DFT results

We ran GLLB-SC on Al2PAs (P-4m2, #115) (-2.4% biaxial strain parallel to (001)) and found that its calculated smallest direct gap is 2.445 eV.
When half-Heusler TiPtGe (F-43m) is calculated with DFT-PBEsol, the bulk modulus is 168 GPa.
When WN (P63/mmc) is calculated with DFT (r2SCAN), the density of states within about 0.2 eV of the Fermi level is 0.373 states/eV per atom and the mean Fermi velocity is 8.529 10⁵ m/s.
When PbCdSSe (R3m, #160) (+3% biaxial strain parallel to (11-20)) is calculated with DFT-PBEsol, the energy relative to the unstrained cell is 11.71 meV/atom and the mean in-plane stress, positive in tension is 2.581 GPa.
We ran DFT (r2SCAN) on thenardite (sodium sulfate) (+1.5% biaxial strain parallel to (001)) and found that its electron effective mass is 0.53 m_e.
We ran MACE-MPA-0 (machine-learned potential) on Fe3Ni3Si2 (Pmmm) (+1% biaxial strain in the (100) plane) and found that its volume is 11.3 Å³/atom.
We ran DFT-PBE on CaIn2Se4 (I-42m, #121) and found that its hole mass (harmonic mean over directions) is 1.487 m_e.
When BiGe2SbTe5 (P3m1, #156) is calculated with rVV10, the lowest optical phonon at the zone centre (negative if imaginary) is -57.12 cm⁻¹.